bare W(110), ordered monolayer of the phosphonic acid C4H11O3P (R-PO(OH)2 → RPO3* + H2, R = butyl), 4.72 molecules per nm², 1 per cell | BEEF-vdW on rev-vdW-DF2 geometries (remark: this kind of calculation missed its lab check; such changes were mostly too negative) | coating-induced work function change -1.60 eV
bixbyite In2O3, point defect O_i, net spin 0 μB at charge +2 and 1 μB at charge +1, in a metastable form at charge +2 | HSE (remark: from an extrapolated curve; such values missed their lab check) | E(q = +2, R_eq of q = +1) − E(q = +2, R_eq of q = +2) 1.98 eV | E(q = +1, R_eq of q = +2) − E(q = +1, R_eq of q = +1) 4.09 eV